Computed values

VW (Pm-3m) by WC (remark: doubtful: it includes the strain energy of another functional's geometry) => mixing enthalpy (reference states: V and W, both in space group Im-3m) -85.17 meV atom⁻¹